Simulation summary

r2SCAN + Landauer transport run on (21-31) twin-matrix interface in HCP hafnium (remark: this method missed its lab check; may depend on the cell's size) finished: specific resistance = 3.10 fΩ m², mean electron reflection probability = 61.5 %, Landauer conductance per area = 0.1986 ×10¹⁵ S/m²